DFT (PBEsol) gives Ta2NbWO8 (space group Pmmm, #47) (remark: doubtful: the cell and its end members may not have kept one structure) an energy of mixing from TaNbO4 and TaWO4 in the Pmmm structure of 5.454 meV/atom.